Calculated properties

crystal  case  functional  remark  energy required to break the bond at T = 0 K [eV]
the gas-phase dissociation CuF(dmap) → CuF + dmap  dmap: 1-dimethylamino-2-propoxo  PBE0-D3(BJ)//ωB97X-D3(BJ)  not checked against measurements  3.40
gas-phase dissociation InMe2(SMe) → InMe(SMe) + CH3  -  ωB97M-V//ωB97X-D3(BJ)  not checked against measurements  2.71
gas-phase dissociation Hacnac → acnac + H  parent molecule: 4-methylamino-3-penten-2-one, acnac: the neutral radical of the 4-methylamino-3-penten-2-onato ligand  ωB97M-V//ωB97X-D3(BJ)  not checked against measurements  4.07
ZnI + F channel of gas-phase ZnFI dissociation  -  r2SCAN-D4//ωB97X-D3(BJ)  not checked against measurements  5.05
removal of NH2 from gaseous HfCl(NH2)3 to leave HfCl(NH2)2  -  B2GP-PLYP-D3(BJ)//ωB97X-D3(BJ)  not checked against measurements  4.64
removal of SiCl3 from gaseous Si3Cl8 to leave Si(SiCl3)Cl2  parent molecule: octachlorotrisilane  r2SCAN-D4//ωB97X-D3(BJ)  not checked against measurements  2.92
MoFCl + F channel of gas-phase MoF2Cl dissociation  -  CCSD(T)//ωB97X-D3(BJ)  not checked against measurements  5.32
the gas-phase dissociation MgI(OH) → MgI + OH  -  ωB97M-V//ωB97X-D3(BJ)  not checked against measurements  4.63
gas-phase dissociation GeCl3(acac) → GeCl2(acac) + Cl  acac: acetylacetonato  r2SCAN-D4//ωB97X-D3(BJ)  not checked against measurements  3.35
the gas-phase dissociation PtMe3(OH) → PtMe2(OH) + CH3  -  PBE0-D3(BJ)//ωB97X-D3(BJ)  not checked against measurements  2.03
separation of gas-phase Hf(NH2) into neutral Hf and NH2 fragments  -  CCSD(T)//ωB97X-D3(BJ)  not checked against measurements; an atom's spin-orbit lowering may be too small  4.45
AlI + F channel of gas-phase AlFI dissociation  -  CCSD(T)//ωB97X-D3(BJ)  not checked against measurements  4.71